{"compound": "orthorhombic ordered In0.75Ga0.25P", "space_group": "Pmm2, No. 25", "system": "neutral interstitial P, 32-atom simulation cell, with respect to the elemental phases", "method": "DFT-LDA", "remark": "doubtful: it includes the strain energy of another functional's geometry", "formation enthalpy [eV]": 2.5}
{"compound": "Sc6AlN7", "space_group": "R-3", "system": "neutral N vacancy (next to 1 Al and 5 Sc), 28-atom cell, from the pure elements", "method": "r2SCAN+D3(BJ)-ATM", "formation enthalpy [eV]": 3.9}
{"compound": "orthorhombic Ti2TaAl9", "space_group": "Fmmm, No. 69", "system": "neutral Al vacancy (site 2 of 4), 36-atom simulation cell, with respect to the elemental phases", "method": "DFT (PBEsol)", "formation enthalpy [eV]": 2.8}
{"compound": "monoclinic Ta3W3B4", "space_group": "C2, No. 5", "system": "neutral B vacancy (site 3 of 3), 30-atom simulation cell, with respect to the elemental phases", "method": "DFT (PBEsol)", "formation enthalpy [eV]": 2.3}
{"compound": "trigonal SnPtS4", "space_group": "P3m1, No. 156", "system": "neutral Sn-on-Pt antisite defect, 24-atom simulation cell, with respect to the elemental phases", "method": "PET-MAD-S 1.6 (machine-learned potential)", "remark": "doubtful: it includes the strain energy of another functional's geometry", "formation enthalpy [eV]": -0.1}
{"compound": "CuGeO3", "system": "neutral Cu vacancy in a sheet, 30-atom simulation cell, with respect to the elemental phases", "method": "r2SCAN+rVV10", "remark": "not the ground state; doubtful: it includes the strain energy of another functional's geometry", "formation enthalpy [eV]": 3.2}
{"compound": "trigonal WMo2S5Te", "space_group": "P3m1, No. 156", "system": "neutral Mo-on-W antisite defect, 63-atom simulation cell, with respect to the elemental phases", "method": "r2SCAN+rVV10", "formation enthalpy [eV]": -0.3}
{"compound": "orthorhombic K2NaInSb2", "space_group": "Cmce, No. 64", "system": "neutral Sb vacancy (9-fold site), 24-atom simulation cell, with respect to the elemental phases", "method": "SevenNet-l3i5 (machine-learned potential)", "formation enthalpy [eV]": 1.0}
{"compound": "Hf3ZrSe3Te5", "space_group": "P3m1", "system": "neutral Hf interstitial, 48-atom cell, from the pure elements", "method": "OFR2", "remark": "doubtful: it includes the strain energy of another functional's geometry", "formation enthalpy [eV]": -0.4}
{"compound": "tetragonal Ba2Zn3Ga4Sn", "space_group": "P-4m2, No. 115", "system": "neutral Ga vacancy (site 1 of 3), 30-atom simulation cell, with respect to the elemental phases", "method": "DFT (PBEsol)", "formation enthalpy [eV]": 1.2}
{"compound": "Ru2NiCu", "space_group": "P4/mmm", "system": "neutral Cu vacancy, 36-atom cell, from the pure elements", "method": "HSE06 hybrid DFT", "remark": "doubtful: it includes the strain energy of another functional's geometry", "formation enthalpy [eV]": 1.6}
{"compound": "Nb3Mo", "space_group": "Fm-3m", "system": "neutral Nb vacancy (next to 8 Nb), 32-atom cell, Mo-rich", "method": "PET-MAD-S 1.6 (machine-learned potential)", "formation enthalpy [eV]": 2.0}
{"compound": "Ca3LaNi8", "space_group": "R3m", "system": "neutral Ni vacancy (site 1 of 4), 36-atom cell, from the pure elements", "method": "r2SCAN+rVV10", "formation enthalpy [eV]": 1.4}
{"compound": "Bi5SbSe3Te6", "system": "neutral Te vacancy (site 5 of 6) in a sheet, 30-atom simulation cell, with respect to the elemental phases", "method": "DFT-LDA", "remark": "doubtful: it includes the strain energy of another functional's geometry", "formation enthalpy [eV]": 1.7}
{"compound": "ZrSnS3Se", "space_group": "Cm", "system": "neutral S vacancy (site 3 of 3), 36-atom cell, from the pure elements", "method": "r2SCAN+D3(BJ)", "formation enthalpy [eV]": 1.7}
{"compound": "orthorhombic CuSbSnS4", "space_group": "Imma, No. 74", "system": "neutral H in an interstitial position, 28-atom simulation cell, with respect to the elemental phases", "method": "rev-vdW-DF2", "remark": "doubtful: it includes the strain energy of another functional's geometry", "formation enthalpy [eV]": 0.4}
{"compound": "tetragonal La2Pt3GaSi4", "space_group": "P-4m2, No. 115", "system": "neutral Si vacancy (site 2 of 3), 30-atom simulation cell, with respect to the elemental phases", "method": "PET-OMat-S (machine-learned potential)", "formation enthalpy [eV]": 1.7}
{"compound": "orthorhombic Sc5AlN6", "space_group": "Cmmm, No. 65", "system": "neutral H in an interstitial position, 24-atom simulation cell, with respect to the elemental phases", "method": "r2SCAN meta-GGA", "formation enthalpy [eV]": 1.1}
{"compound": "cubic AgTeF6", "space_group": "Fm-3m, No. 225", "system": "neutral interstitial F, 32-atom simulation cell, with respect to the elemental phases", "method": "r2SCAN meta-GGA", "formation enthalpy [eV]": 0.2}
{"compound": "orthorhombic MnFe6Ga6", "space_group": "Immm, No. 71", "system": "neutral Ga vacancy (10-fold site), 26-atom simulation cell, with respect to the elemental phases", "method": "r2SCAN+rVV10", "remark": "doubtful: it includes the strain energy of another functional's geometry", "formation enthalpy [eV]": 1.7}
{"compound": "monoclinic Sr2CaNbO6", "space_group": "P2_1/c, No. 14", "system": "neutral Nb vacancy, 40-atom simulation cell, with respect to the elemental phases", "method": "r2SCAN meta-GGA", "formation enthalpy [eV]": 11.6}
{"compound": "trigonal HfPt3Se6Te2", "space_group": "P3m1, No. 156", "system": "neutral Pt-on-Te antisite defect (site 1 of 2), 36-atom simulation cell, with respect to the elemental phases", "method": "r2SCAN meta-GGA", "remark": "doubtful: it includes the strain energy of another functional's geometry", "formation enthalpy [eV]": 1.4}
{"compound": "cubic Mg4Rh7As6", "space_group": "Im-3m, No. 229", "system": "neutral Mg-on-As antisite defect, 34-atom simulation cell, with respect to the elemental phases", "method": "r2SCAN meta-GGA", "formation enthalpy [eV]": 0.6}
{"compound": "tetragonal RuCo2Cu", "space_group": "P4/mmm, No. 123", "system": "neutral Cu vacancy, 32-atom simulation cell, with respect to the elemental phases", "method": "r2SCAN+rVV10", "formation enthalpy [eV]": 1.8}